nitrogen vacancy (V_N) in the vicinity of the Si4O5N2/Si(001) interface (a-Si4O5N2 side, 1.0 Å from interface 2, site with 3 Si nearest neighbors) was studied in hybrid DFT (HSE06) (remark: one site in one model; shallow levels aren't counted; the defect moves or rebonds away from this site), where its thermodynamically stable charge state with the Fermi level at the Si valence band maximum equals 1 e and its charge state of lowest formation energy at the Si conduction band minimum equals 0.00 e.
a regular Si-Si bond with added H near the interface of SiO2 on Si(001) (a-SiO2 side of interface 2, d = 0.2 Å) was studied in HISS (remark: one site in one model; shallow levels aren't counted; the passivant doesn't stay bonded at the defect; the defect moves or rebonds away from this site), where its thermodynamically stable charge state with the Fermi level at the Si valence band maximum equals 1 e and its charge state of lowest formation energy at the Si conduction band minimum equals -1 e.
a dangling bond on a Si atom back-bonded to two Si atoms and one O atom near the HfO2/SiO2/Si(001) interface (model 2) (top interface SiO2/Si(001), no. 1, 0.6 Å on the Si side) was studied in HISS (remark: one site in one model; shallow levels aren't counted), where its thermodynamically stable charge state with the Fermi level at the Si valence band maximum equals 1 e and its charge state of lowest formation energy at the Si conduction band minimum equals 0.00 e.
an O vacancy with added N near the interface of HfO2 on Si(001) (0.3 Å into the amorphous HfO2 from interface 1, the upper (001) face of Si against HfO2) was studied in hybrid DFT (HSE06) (remark: one site in one model; shallow levels aren't counted; includes a wider rearrangement of the stack), where its thermodynamically stable charge state with the Fermi level at the Si valence band maximum equals 1 e and its charge state of lowest formation energy at the Si conduction band minimum equals -1 e.
Within TASK, H interstitial near the interfaces of Hf0.5Zr0.5O2 on SiO2 on Si(001) (1.4 Å into the amorphous Hf0.5Zr0.5O2 from interface 3, the second interface of SiO2 with Hf0.5Zr0.5O2, bonded to 1 O at charge +1, bonded to 2 Hf + 1 Zr at charge -1) (remark: one site in one model; shallow levels aren't counted; includes a wider rearrangement of the stack; its depth differs with its charge) is found to have a thermodynamically stable charge state with the Fermi level at the Si valence band maximum of 1 e and a charge state of lowest formation energy at the Si conduction band minimum of -1 e.
Within HISS, a Si vacancy near the interface of Si3N4 on Si(001) (9.3 Å into the Si from interface 2, at a site bonded to 4 Si) (remark: one site in one model; shallow levels aren't counted; a nearby site is lower; a lower state of another sort isn't counted; the defect moves or rebonds away from this site) is found to have a thermodynamically stable charge state with the Fermi level at the Si valence band maximum of 2 e and a charge state of lowest formation energy at the Si conduction band minimum of -2 e.
Within TASK, a Si dangling bond (backed by three Si) near the interface of Al2O3/SiO2 on Si(001) (0.7 Å into the Si from interface 4, the lower (001) face of Si against SiO2) (remark: one site in one model; shallow levels aren't counted) is found to have a thermodynamically stable charge state with the Fermi level at the Si valence band maximum of 0.00 e and a charge state of lowest formation energy at the Si conduction band minimum of -1 e.
Within hybrid DFT (HSE06), an O vacancy near the interface of Al2O3 on Si(001) (2.8 Å into the amorphous Al2O3 from interface 1, the upper (001) face of Si against Al2O3, at a site bonded to 3 Al) (remark: one site in one model; shallow levels aren't counted; a nearby site is lower; a lower state of another sort isn't counted; a lower structure may be missing) is found to have a thermodynamically stable charge state with the Fermi level at the Si valence band maximum of 2 e and a charge state of lowest formation energy at the Si conduction band minimum of 0.00 e.